ordered In0.5Al0.5P0.25Sb0.75 [Cmm2, orthorhombic] by TASK → mean electron effective mass 0.18 electron masses
TiRuIr2O8 [Imm2] by BLYP → formation energy -1.64 eV per atom